DFT results

At the r²SCAN level, K migration by the interstitial mechanism in BN [F-43m] (path: the lowest for long-range travel, charge +1) (remark: a rival form or path lies close; not checked against measurements) shows a lowest principal value of the saddle's elastic dipole less the ground state's orientation average (positive if it expands the crystal) of -15.9 eV, a middle principal value of the saddle's elastic dipole less the ground state's orientation average (positive if it expands the crystal) of -14.0 eV and a highest principal value of the saddle's elastic dipole less the ground state's orientation average (positive if it expands the crystal) of 46.1 eV.
According to HSE06, $\mathrm{Ru_{i}}$ diffusion in cubic Y$_2$O$_3$ (path: the lowest for long-range travel, charge +1) (remark: a change of spin could lower the barrier; the supercell may bias an open shell's anisotropy; not checked against measurements) has a lowest principal value of the saddle's elastic dipole less the ground state's orientation average (positive if it expands the crystal) of -5.0 eV, a middle principal value of the saddle's elastic dipole less the ground state's orientation average (positive if it expands the crystal) of 7.9 eV and a highest principal value of the saddle's elastic dipole less the ground state's orientation average (positive if it expands the crystal) of 9.9 eV.
According to r²SCAN, vacancy-mediated cadmium diffusion on the calcium sublattice in fluorite CaF$_2$ (path: the lowest for long-range travel, charge -2) (remark: a rival form or path lies close; not checked against measurements) has a lowest principal value of the saddle's elastic dipole less the ground state's orientation average (positive if it expands the crystal) of -2.1 eV, a middle principal value of the saddle's elastic dipole less the ground state's orientation average (positive if it expands the crystal) of 7.2 eV and a highest principal value of the saddle's elastic dipole less the ground state's orientation average (positive if it expands the crystal) of 12.5 eV.
According to DD-r2SCAN, Ta migration by the interstitial mechanism in rutile GeO2 [P42/mnm] (path: the lowest for long-range travel along one line, charge +3) (remark: a rival form or path lies close; not checked against measurements) has a lowest principal value of the saddle's elastic dipole less the ground state's orientation average (positive if it expands the crystal) of -19.6 eV, a middle principal value of the saddle's elastic dipole less the ground state's orientation average (positive if it expands the crystal) of -6.6 eV and a highest principal value of the saddle's elastic dipole less the ground state's orientation average (positive if it expands the crystal) of 6.2 eV.